First-principles data

| Compound | Space group | Case | Method | DOS within ~0.2 eV of EF [states/eV per atom] |
|---|---|---|---|---|
| tetragonal Mg1 Se3 Y2(1 1 0) surface | I4/mmm | 11.2 Å film | mBEEF | 0.367 |
| tetragonal Ca6 Ga1 Zn1(1 0 0) surface | I4/mmm | 5.2 Å film | DFT-r2SCAN | 0.738 |